We ran r²SCAN on MgZnHf4In6 (C2/m, #12) and found that its mass density is 9.912 g/cc, its average distance from each atom to its closest neighbor is 3.015 angstrom, its a-axis length is 8.437 angstrom, its lattice parameter b is 8.825 angstrom, its lattice parameter c is 7.037 angstrom and its conventional-cell β is 107.3 degrees.